Simulation summary

Calculations on the (11-1) m-hafnia surface with band alignment (HSE06, as a correction to r2SCAN) yield a HSE06 conduction band offset relative to cubic SiC of 2.13 eV, a HSE06 hole injection barrier from cubic SiC of 1.36 eV and a HSE06 limiting barrier height for carriers from cubic SiC at the most stable facet of 1.36 eV.
Calculations on NaMgAs (P4/nmm) with the study of doping limits (r2SCAN, against HSE06's band edges) yield an n-type Fermi-level pinning position below the conduction band edge of -0.41 eV, a p-type Fermi level limit above Ev of -0.06 eV and a lower of the n-type and p-type doping limits of -0.41 eV.
Calculations on Hf2Rh3In2 (R-3m) with DFT (r2SCAN) yield a cell volume per atom of 18.6 Å³/atom.
With r2SCAN+rVV10, we obtain for the (010) Dy3InSe2 surface (Immm) a surface energy of 0.83 J/m2.
Calculations on the (310) Al8CaCu4 surface (I4/mmm) with DFT (r2SCAN) yield a vacuum work function of 4.15 eV.
With r2SCAN+rVV10, we obtain for Ag2S2SnTe (Cmc21) a mass per unit volume of 5.45 g/cc, an energy relative to the most stable decomposition products of 79 meV atom⁻¹ and a crystal binding energy relative to isolated atoms of 3.30 eV per atom.
Calculations on CN3Y8 (R-3m) with DFT (r2SCAN) yield a B0 of 75 GPa.
Calculations on RbSr2Nb3O10 (P4/mmm) with G0W0 from r2SCAN (with r2SCAN's spin-orbit coupling added) yield a theoretical spin-orbit-corrected G0W0 minimum direct gap of 3.80 eV and a theoretical direct QP gap minus fundamental QP gap (G_0W_0, SOC included) of 0.49 eV.
With DFT (PBEsol), we obtain for YMgCo2Ni2 (Imm2) a modulus of rigidity of 63 GPa and an E of 163 GPa.
With the study of adsorption in HSE06 (starting from r2SCAN's structures), we obtain for the (201) N4Tb3Th surface (Cmmm) a HSE06 adsorption energy of H of -0.27 eV.
With DFT (r2SCAN), we obtain for PrTiN2 (R-3m) a B0 of 200 GPa.
With DFT (r2SCAN), we obtain for a neutral Fe-site vacancy (V_Fe) in Fe2Ni3 (C2/m) a total magnetic moment change ΔM upon vacancy formation of -2.59 Bohr magnetons.
Calculations on K3N3Re (P21/c) with an optimally tuned hybrid with spin-orbit coupling yield a theoretical VBM–CBM gap of 3.54 eV.
Calculations on A15 tungsten with DFT (PBEsol) yield a B0 of 318 GPa. Experiment gives W (Im-3m) a bulk modulus of 323.2 GPa (298 K, isothermal).
With DFT (r2SCAN), we obtain for CaPPd3 (P4/nmm) a formation enthalpy of -0.85 eV per atom.
Calculations on O10SrV4 (P-1) with DFT (r2SCAN) (remark: the magnetic order is undecided) yield a highest magnetic moment on any atom of 0.56 Bohr magnetons, a magnetisation μ0M of 0.12 T and a magnetic energy difference ΔE = E_other − EFM (lowest-energy other order) of 0.0 meV per magnetic atom.
With hybrid DFT (HSE06), we obtain for O7Pt2Tl2 pyrochlore a theoretical VBM–CBM gap of 2.00 eV.
With DFT (r2SCAN), we obtain for the (20-1) Ge3Na2Zn surface (Cm) an adsorption energy of the undissociated NH3 molecule with the r²SCAN meta-GGA of -0.49 eV.
Calculations on the (110) lanthanum oxyfluoride surface (F-43m) with DFT (r2SCAN) yield a surface energy of 0.78 J/m2.
With hybrid DFT (HSE06), we obtain for GeIn2Te (I-42d) a theoretical smallest direct gap of 0.41 eV and a bandgap calculated with spin–orbit coupling (SOC) of 0.23 eV.
Calculations on ordered ZnSe0.25S0.75 (R3m) with hybrid DFT (HSE06) yield a theoretical smallest direct gap of 2.73 eV and a bandgap calculated with spin–orbit coupling (SOC) of 2.60 eV.
With DFT (r2SCAN), we obtain for indium(III) chloride (Cmcm) a cell volume per atom of 29.7 Å³/atom.
With DFT (r2SCAN), we obtain for Zr12Sn3MoO32 (I-43m) a mass per unit volume of 6.37 g/cc, an energy relative to the most stable decomposition products of 54 meV atom⁻¹ and a crystal binding energy relative to isolated atoms of 6.87 eV per atom.
With r2SCAN, against HSE06's band edges, we obtain for Ni on the Ga site (Ni_Ga) in AsGaSZn (R3m) an acceptor energy level EA measured from the top of the valence band of 0.58 eV and an ionisation energy of the defect's deepest level with respect to the closer band edge of 0.58 eV.
With the study of a defect in DD-RSH-CAM (with r2SCAN's lattice and size correction), we obtain for Ge vacancy in GeSi7 (P-43m) an acceptor charge transition level (CTL) of the defect above EV in DD-RSH-CAM of 0.69 eV, a depth of the deepest Ge vacancy level from the nearest band edge (DD-RSH-CAM) of 0.29 eV and a DD-RSH-CAM donor transition level below the conduction band minimum of 0.65 eV.
With DFT (r2SCAN), we obtain for scandia (R-3c) a magnetization M of 0.00 μB/atom.
Calculations on Sc2SiTe (R-3m) with r2SCAN+rVV10 yield a formation enthalpy of -1.09 eV per atom.
Calculations on N3TaZn2 (Cmc21) with r2SCAN+rVV10, averaged at 300 K yield an average hole effective mass of 1.76 m₀.
Calculations on the (22-1) InNaO6Si2 pyroxene surface with DFT (r2SCAN) yield a surface energy of 1.14 J/m2.
Calculations on the (0001) Cs3F9Fe2 surface (P63/mmc) with the study of adsorption in HSE06+D4 (starting from r2SCAN's structures) yield an E_ads of CO (HSE06+D4) of -0.18 eV.
Calculations on Ge2LiTe3 (Pnma) with r2SCAN+rVV10 yield a B0 of 29 GPa.
Calculations on 3R-copper indium oxide with an optimally tuned hybrid with spin-orbit coupling yield a theoretical VBM–CBM gap of 2.26 eV.